First-principles data

According to r2SCAN+rVV10 with HSE06 band edges, SrWO<sub>4</sub> (001) covered by SrNbO<sub>3</sub> (010) (remark: this method failed a lab check: a barrier's change between two metals on one substrate) has an electron barrier of 0.818 eV and a hole barrier of 5.13 eV.
At the HSE06+SOC level, In0.5Ga0.5As0.3125P0.6875/In0.25Ga0.75As on In0.25Al0.75As(001) shows an electron barrier from the first layer into the second of -0.280 eV, a hole barrier from the first layer into the second of -0.267 eV, a calculated first layer's gap of 1.41 eV and a calculated second layer's gap of 0.860 eV.
At the r2SCAN+rVV10 level, LiI (100) on ZnIn<sub>2</sub>Te<sub>4</sub> (100) shows a work of separation of 0.177 J/m², a shortest distance across of 3.01 Å and an interface dipole of 0.0323 eV.
At the r2SCAN level, the (110) surface plane of Cd4 O1 S3 (space group No. 31) shows an ionization potential of 6.5 eV.